Computed values

compound	case	method	remark	result
clean Ru(0001) surface	reaction Ru(EtCp)2 → C14H17Ru* + H* (by C-H scission; Ru(EtCp)2 = bis(ethylcyclopentadienyl)ruthenium) at a full inhibitor layer of diethyl disulfide (bound by Et2S2 → 2 C2H5S*; 2.5 per nm²), lateral cell area: 1.57 nm²	optB88-vdW//r2SCAN+rVV10	not checked against measurements; an unconfirmed saddle; the inhibitors move aside, over an unknown barrier	energy of the transition state with respect to the separated reactants 0.24 eV; activation energy E_a referenced to the adsorbed state 0.97 eV; inhibitor-induced shift in transition-state energy (inhibited minus uninhibited surface, each at its best site) 1.91 eV
otherwise hydrogen-terminated Ge(110) surface	reaction SbH3(g) → SbH2* + H* (dissociative adsorption) at two bonded surface atoms (bare Ge and bare Ge), 1.36 nm² slab cell	transition-state theory on HSE06-D3(BJ)//r2SCAN+rVV10	r2SCAN+rVV10 missed its lab check on barriers	log10 r (r in s⁻¹ per free site), from the gas phase at 1 Torr and 300 °C 4.2; log10 r (r in s⁻¹ per free site), from the gas phase at 1 Torr and 400 °C 3.9; log10 r (r in s⁻¹ per free site), from the gas phase at 1 Torr and 500 °C 3.7; log₁₀ of the first-order rate constant for reaction from the adsorbed state, in s⁻¹, at 300 °C 7.5; log₁₀ of the first-order rate constant for reaction from the adsorbed state, in s⁻¹, at 400 °C 8.3; log₁₀ of the first-order rate constant for reaction from the adsorbed state, in s⁻¹, at 500 °C 8.8
amorphous Si3N4 film surface with NH2 and NH site densities of 4.3 and 4.3 nm⁻², respectively	bis(tert-butylimido)bis(dimethylamido)molybdenum adsorbed on a full inhibitor layer of acetic acid (bound by AcOH + NH2* → C2H3O2* + NH3; 4.3 per nm²), less one molecule per cell,, lateral cell area: 1.16 nm²	transition-state theory on optB88-vdW//r2SCAN+rVV10	not checked against measurements; one patch of a glass that a learned potential made; the slab has a lower form; with estimated vibrations	E_a(molecular desorption, 250 °C) in the Arrhenius rate law 1.16 eV; log10 of the rate coefficient for molecular desorption in s⁻¹ at 150 °C 5.9; log10 of the rate coefficient for molecular desorption in s⁻¹ at 250 °C 8.6; log10 of the rate coefficient for molecular desorption in s⁻¹ at 350 °C 10.3
an isolated pair of neutral Na and Ca atoms	lowest electronic state found, classical scattering by the repulsive part of the potential, by centre-of-mass energy	scalar-relativistic CCSD(T)	not checked against measurements	diffusion cross section at 100 eV 2.98 Å²; diffusion cross section at 300 eV 1.50 Å²; diffusion cross section at 1000 eV 0.689 Å²; diffusion cross section at 3000 eV 0.285 Å²
α-cristobalite SiO2(101) with 4.9 single silanols per nm²	reaction O-Ru(C5H5)* + N2H4 → O-Ru(NHNH2)* + CpH (co-reactant's ligand exchange; following O-H* + RuCp2 → O-Ru(C5H5)* + CpH; the grafted Ru is bonded to one O and one OH of the surface), 1.63 nm² cell	transition-state theory on rev-vdW-DF2//r2SCAN+rVV10	r2SCAN+rVV10 missed its lab check on barriers; a spin crossing wasn't calculated; the products lie above the transition state	log10 r (r in s⁻¹ per free site), from the gas phase at 1 Torr and 400 °C 4.7; log₁₀ of the first-order rate constant for reaction from the adsorbed state, in s⁻¹, at 100 °C -0.2; log₁₀ of the first-order rate constant for reaction from the adsorbed state, in s⁻¹, at 200 °C 2.7; log₁₀ of the first-order rate constant for reaction from the adsorbed state, in s⁻¹, at 300 °C 4.6; log₁₀ of the first-order rate constant for reaction from the adsorbed state, in s⁻¹, at 400 °C 5.9
one Ni atom on free-standing monolayer 1H-WS2 with a vacancy of one W and all its six S neighbours	where it lands, in a periodic sheet of 74 atoms	r2SCAN+rVV10	-	ε_HOMO relative to E_vac on the atom's side -5.70 eV; E_LUMO − E_vac (atom side) -5.48 eV
Si2H6 on Ni/Si-terminated NiSi(111) with preadsorbed acac (1.9 nm⁻²)	1.54 nm² cell, acac: acetylacetonate	rev-vdW-DF2	this method missed its lab check on clean surfaces; an adsorbed state may be short-lived; the clean surface's cell may differ in width; it binds differently on the clean surface	change in adsorption energy relative to the clean surface (positive = weaker binding) 0.00 eV
rutile TiO2	(101) thin film, 50% of the lattice misfit with SnO2 taken up elastically, P1 symmetry	DD-PBE0 on r2SCAN+rVV10 geometries	not checked against measurements; its symmetry isn't settled	calculated bandgap 3.11 eV
wurtzite AlN doped with 33.3% In on the cation sites	(0001) film, -2% biaxial strain, one Al32In16N48 SQS	PBEsol	not checked against measurements	static dielectric constant perpendicular to c at fixed strain 9.34; static k value along c at fixed strain 10.72
bare Mo(110)	reaction [C6H17N2Si]* + Mo(CO)6 → [C6H17N2Si]Mo(CO)5* + CO at a full inhibitor layer of bis(dimethylamino)dimethylsilane (bound by SiMe2(NMe2)2 → SiC6H17N2* + ½ H2; 2.0 per nm²), 1.54 nm² cell	optB88-vdW//r2SCAN+rVV10	not checked against measurements; other bonds change too	ΔE_rxn (separated reactants → adsorbed products) 0.06 eV; reaction energy between isolated reactants and isolated products 0.29 eV
H-passivated Si0.75Ge0.25(001)-(2×1) strained to the Si lattice constant (−1.0%)	reaction PH3(g) + H* → PH2* + H2(g) (exchange with a surface group; the two bonds swap partners) at a surface Si atom, 2.36 nm² slab cell	r2SCAN+rVV10	one random arrangement of the alloy	TS distance between the P and Si atoms that become bonded 2.32 Å; d(H–H) at the TS (bond formed) 1.28 Å; R(P-H) in the transition-state geometry, bond broken 1.53 Å; R(Si-H) in the transition-state geometry, bond broken 1.80 Å; lower bound on the imaginary frequency of the transition state 1366 cm⁻¹
free-standing α-Al2O3(10-10) slab (corundum, R-3c) with 12 cation layers	indexed with a = 4.8 Å, b = 4.8 Å, c = 13.0 Å, coverage of 2 NH3 per 62 Å² on each surface	r2SCAN+rVV10	not checked against measurements; sensitive to the arrangement of H	magnitude of the vacuum potential step across the slab 0.00 eV
SiFI_ad → SiF_ad + I_ad on RhSi(011) (MnP-type, Si-terminated, axes b < a < c)	-	RPBE//rev-vdW-DF2	-	activation energy from the adsorbed reactant 0.34 eV
all-amorphous HfO2-on-Al2O3 stack	Hf atom (bonded to 6 O at 2.00 to 2.44 Å and 1 Hf at 3.60 Å; 1.9 Å from the defect's centre; 3.7 Å into the amorphous HfO2 from the interface) at an O vacancy (charge 0; 4.1 Å into the amorphous HfO2 from the interface) in a stack	HSE06 ΔSCF	atoms' shifts narrowly missed their lab check; one small model of the interface; the frozen core made Hf's shifts 21% too large in test molecules	Hf 4f BE shift vs. the same atom without the defect -0.88 eV
m-Hf0.5Zr0.5O2 (111) slab in vacuum (P21/c, 8 cation layers)	alternating Hf and Zr planes, 4 O per surface per 49 Å² cell replaced by 2 F each	r2SCAN+rVV10	not checked against measurements	effective coordination number (ECoN) of cation layer 7 from the higher-vacuum-level surface 6.7; effective coordination number (ECoN) of cation layer 8 from the higher-vacuum-level surface 6.3
body-centered cubic W0.917Ti0.083 random alloy midway through 1/2[1-11] slip on the (110) plane	neglecting segregation	PBEsol on r2SCAN geometries	not checked against measurements	generalized stacking fault energy 1875 mJ/m²
complexed product pair [Si(OH)(OSiH3)3···CH3OH] from the reaction of H2O with Si(OCH3)(OSiH3)3 in the gas phase	singlet; second reactant: a molecular model of a methoxy group; surface modeled: silica	PW6B95-D3(BJ)//ωB97X-D3(BJ)	not checked against measurements	ΔH_298 with respect to the isolated reactants -22.8 kJ/mol
TaBr4 adsorbed on the (110) facet of Al3Ta with Al as the terminating layer	-	rev-vdW-DF2	this method missed its lab check on binding energies	harmonic free energy of adsorption at 10 Pa and 200 °C -1.94 eV; harmonic free energy of adsorption at 10 Pa and 300 °C -1.64 eV; harmonic free energy of adsorption at 10 Pa and 400 °C -1.35 eV
adatom of silicon on the (10-11)-oriented surface of Fe2P-type Pd2Si terminated by palladium atoms	bulk-terminated, minimum-surface-energy termination	PBEsol + transition-state theory with r2SCAN vibrations	the same calculation in r2SCAN missed its lab check on pure metals' adatoms; the vibrations may not be converged with the k-points; the crystal distorts easily, so it may depend on the cell; may be far off, as the crystal is nearly unstable; the path runs obliquely to this direction	log10 D of the defect itself, not weighted by its concentration, in cm²/s at 300 °C along [010] -8.7; log10 of the mass-transfer surface diffusivity δ_s·D_s in cm^3/s along [010] at 100 °C, stoichiometric composition -32.4; log10 of the mass-transfer surface diffusivity δ_s·D_s in cm^3/s along [010] at 300 °C, stoichiometric composition -24.6; log10 of the mass-transfer surface diffusivity δ_s·D_s in cm^3/s along [010] at 400 °C, stoichiometric composition -22.5
the gas-phase dissociative electron attachment e⁻ + NbMe → Nb + CH3⁻	-	CCSD(T)//ωB97X-D3(BJ)	not checked against measurements	thermochemical onset at 0 K 2.48 eV
gas-phase dissociation MoCp2F⁺ → MoCpF + Cp⁺	-	ωB97M-V//ωB97X-D3(BJ)	not checked against measurements	fragmentation energy at 0 K 5.64 eV
polar orthorhombic (Pca21) ZrO2 with Ca on 3.12% of the cation sites and Ta on 6.25% of the cation sites	zero stress, one Zr29Ta2CaO64 special quasirandom structure (SQS)	r2SCAN+rVV10	not checked against measurements	mean electronic dielectric constant 5.06
Ru substituting for Al at the asymmetric 52.2° grain boundary (3 -4 0)/(2 -11 10) (Σ75) in CsCl-type RuAl	lowest arrangement found, 1.5 antisite atoms per nm²	PBEsol + Landauer transport	the same calculation in r2SCAN missed its lab check on pure metals' clean boundaries; without spin, though a magnetic state lies lower	resistance-area product 1.30 fΩ m²; electron reflection coefficient R (mean), (3 -4 0) side incidence 63.9 %; electron reflection coefficient R (mean), (2 -11 10) side incidence 64.0 %; Landauer conductance per unit area 0.4918 ×10¹⁵ S/m²
anatase TiO2 with 2 La for Ti and 1 O vacancy in 12 formula units	lowest arrangement found, stress-free, space group P1, the ideal anatase cell's axes a ≤ b	PBEsol	the same calculation in PBEsol on the r2SCAN+rVV10 structure missed its lab check; the anatase cell is partly reconstructed	clamped-ion permittivity ε_∞,a 5.57; ion-clamped dielectric constant along b 5.63; c-axis electronic dielectric constant 5.33
ZrO2(-111) (monoclinic, hydroxylated, bridging OH at 4.5 nm⁻²)	surface Zr atom (bonded to 6 O, and to O of the adsorbate; 1.8 Å below the adsorbate-free surface's top heavy atom) beside reacted MeSO3H (split into CH3O3S (on Zr) and H (on O)), coverage 0.75 × 10¹⁴ cm⁻²	r2SCAN+rVV10	other products may be lower	d_min(Zr–O) 2.05 Å; Zr-O bond length (max) 2.20 Å; d(Zr–O_ads) 2.31 Å
V_O in a-In-Ga-O (In:Ga = 1:2)	N = 180 atoms, sample 7	HISS	a learned potential made the glass; not checked against measurements	E_CBM − ε(+2/0), each charge state in its own ground-state site -0.14 eV
thermal ALD of TiSi2 on Si-terminated C54-TiSi2(111) from Ti(N(CH3)2)2Cl2, then SiH4, then H2	doses: 10 Pa for 2 s then 100 Pa for 10 s then 100 Pa for 10 s, with 5 s purges	a mean-field microkinetic model on rev-vdW-DF2 (worse than guessing on published processes)	this model missed its lab check; growth from the precursor alone may be false; the model has no sink for the precursor's carbon, so any that stays limits growth; some by-products' volatility is assumed; saturation is unsure, as dense layers rebuild the surface; no growth of TiSi2, with solid SiC favoured; that may be false, as this functional puts deposition too far uphill; the precursor alone deposits more if its residues can form a compound	net number of Si atoms deposited per unit area per cycle at 300 °C 0.036 atoms/nm²; net number of Ti atoms deposited per unit area per cycle at 300 °C 0.018 atoms/nm²; net number of Si atoms deposited per unit area per cycle at 400 °C 0.21 atoms/nm²; net number of Ti atoms deposited per unit area per cycle at 400 °C 0.11 atoms/nm²
ferroelectric orthorhombic hafnium oxide	Cr_i defect, lowest-energy state along the hop path	r2SCAN	not checked against measurements	defect relaxation volume in charge state +3 at E_F = E_VBM 19.5 Å3; Ω_rel for q = +3 with E_F at the conduction-band minimum 24.9 Å3
surface reaction CH2C(O)CH2O_ads → CH2C(CH2)O_ads + O_ads on single-crystal Cu(111)	-	RPBE//rev-vdW-DF2	-	activation energy from the adsorbed reactant 0.97 eV
gaseous GaMe	name: methylgallium	ωB97M-V//ωB97X-D3(BJ)	-	C 2p weight in the hole orbital created by vertical ionization 34 %; Ga 4s weight in the hole orbital created by vertical ionization 29 %; Ga 4p weight in the hole orbital created by vertical ionization 25 %; C 2s weight in the hole orbital created by vertical ionization 4 %; proportion of the orbital vacated on vertical ionisation lying outside the occupied shells of the free atoms 5 %; root-mean-square orbital radius r_rms of the electron removed by vertical ionization 1.8 Å
amorphous multicomponent oxide with In, Ga and Zn cations in a mole ratio of 4:2:3	Zn atom (neighbours O at 1.91, 1.99, 2.00 and 2.03 Å; nearest metal Zn at 2.76 Å; 2.0 Å from the defect) at an O vacancy (charge +2; the missing O was bonded to 2 In, 1 Ga and 1 Zn; nearest metals Zn at 2.0 Å, In at 2.3 Å, In at 2.4 Å, Ga at 2.5 Å and Ga at 2.7 Å)	LAK ΔSCF on r2SCAN geometries	not checked against measurements; a learned potential made the glass; without the cell's charged background, about 0.2 eV higher per unit of positive charge	zinc 2p core-level binding energy minus its mean value in the film without defects 0.47 eV
CH3CH2CH3 adsorbate on the Al/Ni-terminated NiAl(110) facet	-	rev-vdW-DF2	this method missed its lab check	binding energy to the surface (negative if bound) -0.28 eV; ΔE_f [CH4(g)/H2(g) reference] 1.05 eV